Calculated properties

With DFT-PBEsol, we obtain for NaBaBO3 (space group C2/m) a static dielectric constant of 10.8.

Calculations on Al2SnTe (space group I-42d) with DFT-PBEsol (remark: doubtful) yield a static dielectric constant of 15.8.

Calculations on SnSi5C6 (space group Pmm2) with DFT-PBEsol (remark: doubtful) yield a static dielectric constant of 11.2.

With DFT-r2SCAN, we obtain for Cu2ScAlSe4 (space group I-42m) a static dielectric constant of 10.0.

Calculations on Cs2MgI2Cl2 (space group I4/mmm) with DFT-r2SCAN yield a static dielectric constant of 13.8.

Calculations on hexagonal barium bromide (space group P-62m) (under uniaxial strain of -3% in the [1-100] direction) with DFT-r2SCAN yield a static dielectric constant of 11.3.

Calculations on Cu2ZnI2Cl2 (space group Cmm2) with DFT-r2SCAN yield a static dielectric constant of 6.6.

With DFT-PBEsol, we obtain for LaAlF6 (space group Fm-3m) a static dielectric constant of 5.8.

With DFT-PBEsol, we obtain for CdZn3SeTe3 (space group Amm2) (+0.5% (010) biaxial strain) (remark: doubtful) a static dielectric constant of 11.7.

With DFT-PBEsol, we obtain for MgGa2SiP4 (space group I-42m) (on the lattice of MgGa2SiAs4) (remark: doubtful) a static dielectric constant of 14.2.

With DFT-r2SCAN, we obtain for CsNaPH (space group P3m1) (P = 1 GPa) a static dielectric constant of 8.6.

Calculations on Li2ClI (space group I-42d) (-3% biaxial strain in the (001) plane) with DFT-PBEsol yield a static dielectric constant of 5.1.

With DFT-r2SCAN, we obtain for Cs2SI4Br2 (space group I4/mmm) (remark: doubtful) a static dielectric constant of 9.9.

Calculations on Ca2AlBiO6 (space group R3) with DFT-PBEsol yield a static dielectric constant of 12.1.

With DFT-PBEsol, we obtain for Sn2CN4 (space group Aea2) (under uniaxial strain of +2.4% in the [001] direction, other dimensions fixed) a static dielectric constant of 11.9.

With DFT-PBEsol, we obtain for cubic YOH (space group F-43m) a static dielectric constant of 15.4.